Calculated properties

tetragonal BaGaAl(100) (space group P4/nmm), film thickness 11.1 Å by rSCAN (remark: doubtful: it includes the strain energy of another functional's geometry) => surface energy 0.71 J/m2
orthorhombic MgVO3 (space group Cmcm), substitutional Se on the Mg site (Se(Mg)), site fraction 1/8 by DFT (PBEsol) => net spin moment of the cell 6 μB, largest spin moment on one atom 0.728 μB
tetragonal Hg2SeTe(110) (space group I-42d), film thickness 9.0 Å by DFT-LDA => electron affinity 4.76 eV
tetragonal CoPtNi2(100) (space group I4/mmm), film thickness 3.6 Å by DFT (PBEsol) => net moment 0.97 μB/atom
A15 Nb3Al (space group Pm-3n) by r2SCAN meta-GGA => density of states within about 0.4 eV of the Fermi level 1.204 states/eV per atom
SrRh2Bi2 (space group P21/m) by r2SCAN meta-GGA => energy of formation -0.47 eV/atom
cubic CaLaAuZn(110) (space group F-43m), film thickness 5.2 Å by HISS+SOC => work function 2.89 eV
tetragonal Ba2Zn3Ga4Sn (space group P-4m2), neutral Ga vacancy (V(Ga)) (site 1 of 3), calculated in a cell of 30 atoms by r2SCAN meta-GGA => density of states within about 0.4 eV of the Fermi level 0.342 states/eV per atom
orthorhombic Ca2Cu4AlGe3 (space group C222), substitutional Fe on the Cu site (Fe(Cu)) (site 2 of 3), site fraction 1/12 by r2SCAN meta-GGA (remark: doubtful) => net spin moment of the cell 2.735 μB
orthorhombic HgZn3Se4 (space group Pmn2_1) by DFT (PBEsol) => calculated widest gap near the Fermi level 0.596 eV, calculated gap between filled and empty levels 0.596 eV
Ga8TeSe5S2 (space group P3m1), neutral S vacancy (site 2 of 2), 48-atom cell by HSE06+D3(BJ) => calculated widest gap near the Fermi level 0.619 eV, calculated gap between filled and empty levels 0.619 eV
MgHfNi2Bi2 (space group Fdd2), neutral Hf interstitial, 24-atom cell, from the pure elements by r2SCAN meta-GGA (remark: doubtful) => defect formation energy 3.25 eV
rhombohedral Co4NiAl3(11-20) (space group R3m), film thickness 6.5 Å by r2SCAN meta-GGA (remark: doubtful) => work function 4.31 eV
trigonal Sc3NiGa2Al3 (space group P31m) by r2SCAN meta-GGA => density of states within about 0.4 eV of the Fermi level 0.295 states/eV per atom
La2Ni4GeSb3 (space group P-4m2) by MS0 => density of states within about 0.4 eV of the Fermi level 0.508 states/eV per atom
cubic Fe3AuN (space group Pm-3m) by r2SCAN meta-GGA => volume 11.7 Å³/atom